Calculated properties

According to LAK, orthorhombic NiPtCo2Fe4 (Amm2) has a near-Fermi-level density of states (DOS, window half-width ≈ 0.2 eV) of 0.642 states/eV per atom, a DOS spin polarization near EF of -62.25 % and a maximum site-projected spin moment of 3.081 μB.

At the r2SCAN meta-GGA level, orthorhombic Ta2TiSi6 (C222) shows a near-Fermi-level density of states (DOS, window half-width ≈ 0.2 eV) of 0.224 states/eV per atom.

According to DFT (PBEsol), cubic Au7Nb (Im-3m) (on the lattice of FeAu7) has a near-Fermi-level density of states (DOS, window half-width ≈ 0.2 eV) of 1.350 states/eV per atom.

According to PW91, tetragonal AlCo2Mo (P4/mmm) has a near-Fermi-level density of states (DOS, window half-width ≈ 0.2 eV) of 1.209 states/eV per atom, a mean carrier speed at the Fermi energy of 2.300 10⁵ m/s and a DOS spin polarization near EF of -10.81 %.

At the DFT (PBEsol) level, LuPtCd2 (P4/mmm) shows a near-Fermi-level density of states (DOS, window half-width ≈ 0.2 eV) of 0.479 states/eV per atom and a mean carrier speed at the Fermi energy of 6.506 10⁵ m/s.

According to DFT (PBE), tetragonal Ti2Na2Sb2O (I4/mmm) (-1.2% biaxial strain in the (001) plane) has a near-Fermi-level density of states (DOS, window half-width ≈ 0.2 eV) of 0.525 states/eV per atom, a DOS spin polarization near EF of -14.61 %, a maximum site-projected spin moment of 0.115 μB, a strain-induced change in total energy of 2.844 meV per atom and an average in-plane stress (tensile positive) of -1.765 GPa.

At the PBE+D3(BJ) level, CdI2-type TiTe2 (at 1 GPa) shows a near-Fermi-level density of states (DOS, window half-width ≈ 0.2 eV) of 0.470 states/eV per atom, a mean carrier speed at the Fermi energy of 4.719 10⁵ m/s, an isotropically averaged Drude plasma energy of 3.594 eV, a basal-plane Drude plasma energy ħω_p of 4.072 eV, an unscreened plasma frequency along c of 2.365 eV and a direction-averaged resistivity scaling figure of merit (ρ0λ) of 19.52 10⁻¹⁶ Ω m².

According to DFT (PBE), monoclinic VTaS5 (Pm) (at 6 GPa) has a near-Fermi-level density of states (DOS, window half-width ≈ 0.2 eV) of 0.385 states/eV per atom.

At the DFT (PBEsol) level, rhombohedral ordered Hf0.75Ti0.25N (R-3m) (+1.6% biaxial strain in the (10-10) plane) shows a near-Fermi-level density of states (DOS, window half-width ≈ 0.2 eV) of 0.320 states/eV per atom, a strain-induced change in total energy of 9.453 meV per atom and an average in-plane stress (tensile positive) of 8.345 GPa.

According to DFT (PBEsol), orthorhombic CoPtFeMn (Pmmm) has a near-Fermi-level density of states (DOS, window half-width ≈ 0.2 eV) of 0.775 states/eV per atom, a DOS spin polarization near EF of -50.28 % and a maximum site-projected spin moment of 3.548 μB.

At the DFT (PBE) level, tetragonal CuO (P42/mmc) (at 2 GPa) shows a near-Fermi-level density of states (DOS, window half-width ≈ 0.2 eV) of 0.554 states/eV per atom and a mean carrier speed at the Fermi energy of 2.987 10⁵ m/s.

At the DFT (PBE) level, monoclinic ordered Zr0.5Ti0.5Si (P2/m) shows a near-Fermi-level density of states (DOS, window half-width ≈ 0.2 eV) of 0.491 states/eV per atom and a mean carrier speed at the Fermi energy of 4.127 10⁵ m/s.